GeBiSbTe4 (R-3m) (at 4 gigapascals) was studied in r2SCAN+rVV10, where its V/N equals 29.1 Å³ per atom.
PbGe5 (C2/m) (uniaxial strain ∥ [100]: +1.5%) was studied in WC, where its V/N equals 26.3 Å³ per atom.
Within DFT (PBE), Pb6S5Se (P-3m1) (+1.2% isotropic strain within the (0001) plane) is found to have a V/N of 27.9 Å³ per atom.
Within DFT (PBEsol), CoTiSi (Pnma) is found to have a V/N of 12.7 Å³ per atom.